Calculated properties

Compound & Space group & System & Theory & Calculated energy band gap [eV] \\
\hline
Ca₃PtAl₃Sn₂ & P6̄2m & (101̄0) face, film 6.3 angstroms in thickness & HISS+SOC & 0.00 \\
Pd₂Au₃Sn₂ & C2/m & (010) face, film 7.0 angstroms in thickness & hybrid DFT (HSE06) & 0.00 \\